H interstitial near the Si(001) interface with HfO2, 0.8 Å into the amorphous HfO2 from interface 2, the lower (001) face of Si against HfO2, bonded to 1 O at charge +1, bonded to 2 Hf at charge -1 by TASK (remark: one site in one model; shallow levels aren't counted; its depth differs with its charge) → energetically favored charge state with EF at the VBM of silicon 1 e, stable charge q with the Fermi energy at the bottom of the Si conduction band -1 e
P on Si's site with added H near the interface of HfO2/SiO2 on Si(001), top interface SiO2/Si(001), no. 1, 7.2 Å on the Si side by HISS (remark: one site in one model; shallow levels aren't counted; the passivant doesn't stay bonded at the defect) → energetically favored charge state with EF at the VBM of silicon 2 e, stable charge q with the Fermi energy at the bottom of the Si conduction band 0.00 e
La on Si's site near the interface of Si4O5N2 on Si(001), 1.5 Å into the amorphous Si4O5N2 from interface 2, at a site bonded to 1 N + 3 O by HISS (remark: one site in one model; shallow levels aren't counted) → energetically favored charge state with EF at the VBM of silicon 0.00 e, stable charge q with the Fermi energy at the bottom of the Si conduction band -1 e
interstitial H near the interface of SiO2 on Si(001), 1.2 Å into the Si from interface 1, bonded to 2 Si at charge +1, bonded to 1 Si at charge -1 by HSE06 (remark: one site in one model; shallow levels aren't counted) → energetically favored charge state with EF at the VBM of silicon 1 e, stable charge q with the Fermi energy at the bottom of the Si conduction band -1 e